trigonal CrMgRbF6 (P312, #149), (11-20) facet, 10.5 Å thick film; PBEsol+U; conduction band minimum below the vacuum level: 4.41 eV
tavorite NiLiSO4F, neutral O self-interstitial (O_{i}), 32 atoms/cell; r²SCAN+rVV10; M_tot per cell: 0.000 μ_B; largest atomic spin magnetic moment: 1.731 μ_B
HfTiSe4 (Pc); DFT-PBEsol; ΔE_f: -1.06 eV per atom
tetragonal SnWV (I4/mmm, #139), (1 1 0) facet, 8.9 Å thick film; HISS (remark: doubtful: it includes the strain energy of another functional's geometry); specific surface energy: 1.46 J m-2
tetragonal Pd2Ca3 (P4/mbm, #127); MACE-MPA-0 (machine-learned potential); elastic tensor component C44: 26.34 GPa; ν_VRH: 0.294; polycrystalline longitudinal sound velocity: 4.060 km s⁻¹; transverse acoustic velocity v_T in polycrystalline form: 2.194 km s⁻¹; Debye temperature from elastic constants: 246.8 K
tetragonal Mo3Ta (P4/nmm, #129), (0 0 1) facet, 12.7 Å thick film; r²SCAN+SOC (remark: doubtful: it includes the strain energy of another functional's geometry); specific surface energy: 4.01 J m-2
rhombohedral Bi10Se3 (R-3m, #166), substitutional P on the Se site (P_{Se}) (3-fold site), 1/12 substitution; HSE06+D3(BJ); computed E_gap (HOMO-LUMO): 0.000 eV
ZrNiAl-type RuScSi, (10-10) facet, 11.9 Å thick film; PET-MAD-S 1.6 (machine-learned potential); specific surface energy: 2.29 J m-2